Within r²SCAN+rVV10, MgTl2SiSe4 [Cm] is found to have a volume of 27.8 Å³/atom.